Crystal, System, Theory, Remark, IR band intensity per simulation cell (electric field along the surface normal) [km/mol]
(0001)-oriented β-Si₃N₄ with 6.0 NH₂ and 6.0 NH surface species per nm², "band of the bend of CH bonded to two C and Ru (the 4th highest in wavenumber of 4 such; 5 modes per cell) at the reacting site after the step N-H* + RuCp2 → N-Ru(C5H5)* + CpH, simulation cell of 1.5 nm²", r²SCAN+rVV10, not checked against measurements; the product may have lower forms, 36
a-InGaZnO₄ with 6.9 surface OH sites per nm², "band of the bend of OH bonded to two Zn (the lower in wavenumber of 2 such; one mode per cell) at the reacting site after the step O-H* + O-ZnEt* → (O)2Zn* + C2H6 (earlier: ZnEt2 binds at O-H and loses Et as C2H6), simulation cell of 1.2 nm²", r²SCAN+rVV10, "not checked against measurements; one small patch, and a learned potential made the glass; the product may have lower forms; less sure, as it couples to atoms that were held", 1.7